First-principles data

Formula; Symmetry; Case; Theory; Remark; Result
MoRh6Sn; P4/mmm, #123; -; vdW-DF3-opt1; -; volume 14.5 Å³ per atom
Pd9ZnBi2; P4/mmm, #123; -; GGA-PBEsol; -; "electronic DOS in a window of about ±0.4 eV centered on the Fermi energy 0.485 states/eV per atom; G_H 52.19 GPa; Hill-averaged Young's modulus 141.6 GPa; C11 214.7 GPa; C12 140.5 GPa; C13 140.4 GPa"
SrYAl4; F-43m, #216; neutral Sr interstitial, 24-atom supercell, referenced to the pure elements; MS1; doubtful: it includes the strain energy of another functional's geometry; formation energy 5.73 eV
Nb3Si2; P4/mbm, #127; Si-site Bi, 1/12 substitution; r²SCAN+SOC; -; electronic DOS in a window of about ±0.4 eV centered on the Fermi energy 0.556 states/eV per atom
Hf3Te2; I4/mmm; K substituting for Hf (13-fold site), 1 in 15; rVV10; -; substitutional energy 2.15 eV
LiFeO3; P1, #1; -; HISS; not the ground state; "computed largest energy gap near the Fermi level 2.898 eV; computed HOMO-LUMO gap 2.898 eV; maximum atom-resolved spin moment 2.783 Bohr magnetons"
ordered Sn0.5Ge0.5Se2; P-42c, #112; (101) slab, film 10.1 angstroms in thickness; PET-OMAD-S (machine-learned potential); -; surface energy γ 0.18 J/m²
ScVB4; P6/mmm, #191; (11-20) slab, film 4.5 angstroms in thickness; r²SCAN; -; electronic DOS in a window of about ±0.2 eV centered on the Fermi energy 0.614 states/eV per atom